Computed values

## Si vacancy containing 3 H atoms close to the interface between Si3N4 and the underlying Si(001), 3.8 Å into the Si from interface 1
HSE06 results
remark: one site in one model; the defect moves or rebonds away from this site; includes a wider rearrangement of the stack; the carrier is trapped on other atoms nearby; not checked against measurements
energy required to remove 3 H as free atoms, with the charge staying at 0: 8.69 eV
energy released on binding 3 free H atoms, EF at mid-gap of Si: 8.69 eV